Computed values

According to DFT (PBEsol), Sn5Si7 (Pmm2) has a theoretical gap between filled and empty levels of 0.000 eV.